We ran RPBE on rescaled r²SCAN geometries on a free-standing 4.12 nm thick (001) film of niobium monoarsenide (NbAs) in I4_1md, #109 (thickness: 28 atomic layers, surfaces: nonequivalent, top termination: Nb) and found that its max. site magnetic moment is 1.04 μ_B, its minimum local magnetic moment (negative if antiparallel to the largest) is -0.03 μ_B and its summed site magnetic moments Σm_i per 28-atom cell is 1.06 μ_B.

We ran DFT (r2SCAN) on cleavage on the (10-11) plane of titanium (Ti) in P6_3/mmc, #194 (split where the atomic layer spacing is 1.86 Å) (remark: in r2SCAN the structure is unstable, or nearly so, even before it's strained; r2SCAN probably overstates the clean faces' magnetism) and found that its largest site magnetic moment with the two halves pulled rigidly apart by 0.45 Å is 0.40 μ_B, its largest site magnetic moment with the two halves pulled rigidly apart by 0.6 Å is 0.55 μ_B, its largest site magnetic moment with the two halves pulled rigidly apart by 0.8 Å is 0.62 μ_B, its largest site magnetic moment with the two halves pulled rigidly apart by 1.05 Å is 0.68 μ_B, its largest site magnetic moment with the two halves pulled rigidly apart by 1.4 Å is 0.73 μ_B and its largest site magnetic moment with the two halves pulled rigidly apart by 1.9 Å is 0.75 μ_B.